First-principles data

1. AlNb2WC2 (space group P3m1, #156): PET-OMat-S (machine-learned potential) incompressibility 203 GPa
2. NiTiZrSi3 (space group Amm2, #38): GGA-PBEsol incompressibility 140 GPa
3. Hf2S2SeTe (space group P3m1, #156): rVV10 incompressibility 34 GPa
4. CrLiSe2 (space group R3m, #160): HSE incompressibility 53 GPa
5. Al2WTi3 (space group P4/mmm, #123): PET-MAD-S 1.6 (machine-learned potential) incompressibility 124 GPa
6. Zn2HgS3 (space group C2, #5): PET-OMat-S (machine-learned potential) incompressibility 51 GPa
7. ScBa2O4 (space group I4/mmm, #139): SevenNet-0 (machine-learned potential) incompressibility 86 GPa
8. NbW3C4 (space group Cmm2, #35): GGA-PBEsol incompressibility 375 GPa
9. In4P3Sb (space group P3m1): GGA-PBEsol incompressibility 58 GPa
10. ZrSc2Mg (space group P4/mmm, #123): MACE-MPA-0 (machine-learned potential) incompressibility 51 GPa
11. Mg5Se2Te3 (space group I-4m2, #119): HSE incompressibility 41 GPa
12. BaSiTeO6 (space group P-6c2, #188): GGA-PBEsol incompressibility 112 GPa
13. Ba3GeO5 (space group P-43m, #215): SevenNet-l3i5 (machine-learned potential) incompressibility 71 GPa
14. RuZrSi (space group Pnma, #62): PET-OMAD-S (machine-learned potential) incompressibility 176 GPa
15. Rh2SbAsSe2 (space group P21, #4): GGA-PBEsol incompressibility 140 GPa
16. Mn4BeSe2Te3 (space group Cm, #8): SevenNet-l3i5 (machine-learned potential) (remark: not the ground state) incompressibility 51 GPa
17. InCrAg2O4 (space group C2/m, #12): GGA-PBEsol (remark: not the ground state) incompressibility 141 GPa
18. TaAu3Te4 (space group P-43m, #215): LDA incompressibility 34 GPa
19. ZnMg3Cd2S6 (space group P1, #1): r²SCAN incompressibility 62 GPa
20. RbSc2F7 (space group Cmmm): PET-MAD-S 1.6 (machine-learned potential) incompressibility 81 GPa
21. RuMo2TiN4 (space group P-3m1, #164): SevenNet-0 (machine-learned potential) (remark: doubtful: the cell is unstable against strain in DFT) incompressibility 360 GPa
22. Cd5Mg3S5Te3 (space group P3m1, #156): PET-OMat-S (machine-learned potential) incompressibility 44 GPa
23. Ti2HgBr4 (space group C2/m): GGA-PBEsol incompressibility 15 GPa
24. In2MgSr3 (space group P4/mmm, #123): GGA-PBEsol incompressibility 27 GPa
25. PdIrCa (space group Imma, #74): GGA-PBEsol incompressibility 145 GPa
26. Al2La2Se3S (space group Pm, #6): GGA-PBEsol incompressibility 65 GPa
27. Zn2Cd2SSe2Te (space group Cm): GGA-PBEsol incompressibility 56 GPa
28. BaNiCu2 (space group R3m): HSE incompressibility 53 GPa
29. RhBa (space group P63/mmc, #194): GGA-PBEsol incompressibility 53 GPa
30. Pb2HgZnO6 (space group R3, #146): MACE-MPA-0 (machine-learned potential) incompressibility 120 GPa
31. FeSi-type AlPd: GGA-PBEsol incompressibility 167 GPa
32. AgLuOSe (space group P4/nmm, #129): GGA-PBEsol incompressibility 90 GPa